{"compound": "bare Ir(111)", "system": "surface Ir atom (bonded to 9 Ir, and to Si of the adsorbate; 0.1 Å above the adsorbate-free surface's top heavy atom) beside intact adsorbed SiHCl3, coverage 0.98 per nm²", "method": "RPBE ΔSCF on r2SCAN+rVV10 geometries", "remark": "its lab check passed, but had no case like this; partly dissociated, with a bond stretched by over 18%; at best metastable, as a reacted form is lower", "BE(Ir 4f7/2) relative to the Fermi edge with single-line experimental calibration [eV]": 60.49, "EB(Ir 4f7/2) − EB(substrate Ir 4f7/2) [eV]": -0.32}